Computed values

(101)-oriented beta-BaZn2As2 surface [I4/mmm], slab thickness = 7.8 Å | GGA-PBEsol | ⟨d_NN⟩: 2.635 Å | geometric slab thickness excluding atomic radii: 6.752 Å | minimum nearest-neighbour distance: 2.408 Å
GaAl3N4 [Cm], (010) surface, 7.9 Å film | PET-OMAD-S (machine-learned potential) | surface energy: 2.22 J/m2
In4P3As [Cm] | r2SCAN meta-GGA | E_form: -0.37 eV atom⁻¹
Hf2SnSiO8 [I-4m2] | MACE-MPA-0 (machine-learned potential) | B_0: 198 GPa
(001)-oriented MoGe2 surface [Pnma], slab thickness = 8.5 Å | optB86b-vdW | calculated electronic band gap: 0.00 eV; vs experimental value: bulk MoGe2 (phase not stated): band gap = 0 eV (metallic, no gap)
PtNi3Si4 [Amm2], neutral Ni vacancy (11-fold site), 32-atom cell, from the pure elements | r2SCAN meta-GGA (remark: doubtful: it includes the strain energy of another functional's geometry) | formation energy E_f: 1.74 eV
BeZnO2 [I-42d], (110) surface, 9.1 Å film | GGA-PBEsol (remark: doubtful: it includes the strain energy of another functional's geometry) | surface energy: 1.55 J/m2
half-Heusler NiZnSb, Ag atom occupying a Ni lattice site, 1-in-8 replacement | GGA-PBEsol | substitutional energy: 1.10 eV
(110)-oriented TaNbRu2 surface [P4/mmm], slab thickness = 4.3 Å | GGA-PBE | surface energy: 2.30 J/m2
B27 TiSi, neutral H at an interstitial site, Si-rich limit, 32-atom supercell | PET-MAD-S 1.6 (machine-learned potential) | formation energy E_f: 0.32 eV
(100)-oriented LaMnRuSi2 surface [I-4m2], slab thickness = 6.1 Å | WC | magnetic moment: 0.57 μB/atom
GeSi2N4 [R3m], Sb atom occupying a Ge lattice site (4-fold site), 1-in-4 replacement | GGA-PBEsol (remark: doubtful: it includes the strain energy of another functional's geometry) | substitutional energy: 3.94 eV
KLi2PS4 [I-42m], neutral Li antisite on the P site, 32 atoms/cell | HSE06@PBE | calculated maximum gap around the Fermi energy: 3.073 eV | calculated energy gap between occupied and unoccupied states: 3.073 eV
Ti2Si3Ge [C2] | PET-OMat-S (machine-learned potential) | average volume per atom: 14.6 Å^3/atom
In2SeS [Pmn21] | GGA-PBEsol | harmonic average of the effective mass of holes over crystal directions: 0.597 m_e
RuIrGaAl [P4mm] | GGA-PBE | calculated electronic band gap: 0.00 eV
(11-20)-oriented TlBiSeTe surface [R3m], slab thickness = 6.5 Å | DFT-LDA | ⟨d_NN⟩: 2.809 Å | geometric slab thickness excluding atomic radii: 4.391 Å | minimum nearest-neighbour distance: 2.759 Å
Y3Sc2InN6, film, in (010) orientation,, thickness ≈ 7 Å, indexed as {110} in the underlying tetragonal cell | r2SCAN meta-GGA | ionisation energy: 3.45 eV
(010)-oriented Cd3SeTe2 surface [Imm2], slab thickness = 20.2 Å | r2SCAN meta-GGA | calculated lowest direct band-gap energy E_dir: 1.322 eV
Hf3Zr3N4O6 [Cm] | GGA-PBE | direction-averaged optical dielectric constant: 5.630 | n_avg (long-wavelength limit, mean over directions): 2.373
ScGe2SbTe5 [P3m1], Ga atom occupying a Ge lattice site (site 1 of 2), 1-in-8 replacement | SevenNet-0 (machine-learned potential) (remark: doubtful: it includes the strain energy of another functional's geometry) | substitutional energy: -0.07 eV
TiAl2 [I41/amd], (001) surface, 12.1 Å film | r2SCAN meta-GGA | WF: 4.35 eV
L21 FeCo2Ge | SCAN | largest single-site spin moment (m_max): 3.079 μ_B
TiPt3Si4 [Pm], Ga substituting for Si (site 1 of 4), 1 in 16 | r2SCAN meta-GGA | substitutional energy: -0.09 eV
CdCl2 [R-3m], 2D sheet, 5 monolayers | DFT-LDA | electron affinity χ: 4.87 eV
(010)-oriented HfMoO5 surface [Cm], slab thickness = 5.7 Å | HSE06@PBE (remark: doubtful: the cells may differ in a second way, such as a distortion that only some of them made, so their differences needn't come from the stated change) | calculated lowest direct band-gap energy E_dir: 4.170 eV
GaSc3O6 [R-3], Zr atom occupying a Sc lattice site (site 1 of 2), 1-in-12 replacement | r2SCAN+rVV10 (remark: doubtful) | cell spin magnetic moment: 0.012 μ_B | largest single-site spin moment (m_max): 0.002 μ_B
In3GaN4 [Cm] | r2SCAN meta-GGA | calculated electronic band gap: 0.21 eV
Y3Si2F [P-4m2], neutral vacancy on the Si sublattice, 24 atoms/cell | GGA-PBEsol | near-Fermi-level density of states (DOS, window half-width ≈ 0.4 eV): 0.739 states/eV per atom
Sc2Y3AlN6 [P2/m] | GGA-PBE | unit-cell parameter a: 5.733 Å | length of lattice vector b: 3.291 Å | c-axis lattice parameter: 8.072 Å
(001)-oriented Ti3Sn surface [Cmcm], slab thickness = 9.4 Å | GGA-PBE (remark: doubtful: it includes the strain energy of another functional's geometry) | surface energy: 1.53 J/m2
(110)-oriented CsRbSnBr6 surface [F-43m], slab thickness = 15.7 Å | MACE-MPA-0 (machine-learned potential) | surface energy: 0.06 J/m2